Task: estimate the PBE0 result for ordered Cs2Ba0.5Ca0.5Cl2I0.5Br1.5 (Amm2, #38) (remark: doubtful: it includes the strain energy of another functional's geometry).
Answer: ΔE_mix vs. Amm2 Cs4Ca2Cl4IBr3 and Amm2 Cs4Ba2Cl4IBr3 -2.930 meV atom⁻¹